According to scalar-relativistic Hartree-Fock, the boron–iridium neutral-atom pair in isolation (most stable electronic state found within the spin-unrestricted approach) (remark: unlike r2SCAN's) has a net number of unpaired spins (0.2 Å apart) of 2, a net number of unpaired spins (0.25 Å apart) of 2, a net number of unpaired spins (0.3 Å apart) of 2, a net number of unpaired spins (0.9 Å apart) of 2 and a net number of unpaired spins (1.4 Å apart) of 2. According to CCSD(T)//ωB97X-D3(BJ), the gas-phase ion-pair formation e⁻ + Al(tBu)Cl2 → AlCl2⁻ + tBu⁺ + e⁻ (remark: not checked against measurements) has a thermochemical threshold energy at 0 K of 7.53 eV. At the r2SCAN level, the Cl-for-O substitution in amorphous In-Zn oxide with 1 In to every 1 Zn (where the host O had bonds of 1.95 Å to Zn and 2.05 and 2.11 Å to In, Fermi level at the bottom of the conduction band, with respect to 1/2 Cl2 and 1/2 O2) (remark: a learned potential made the glass; not checked against measurements; one site in one model; includes a lasting rearrangement of the glass) shows a formation energy (charge +1) of 1.10 eV. According to r2SCAN+rVV10 on r2SCAN geometries, cleavage along the (111) plane of NiSi2 (space group Fm-3m, cubic) (CaF2 prototype, two Si-terminated surfaces, initial interplanar distance 1.55 Å at the cleavage plane) (remark: not checked against measurements) has a relaxed work of separation (both faces together, in the 1×1 cell) of 2.76 J/m², a rigid work of separation (both faces together, unrelaxed) of 2.90 J/m² and a peak traction (in rigid separation, estimated at r2SCAN's peak opening) of 25.6 GPa.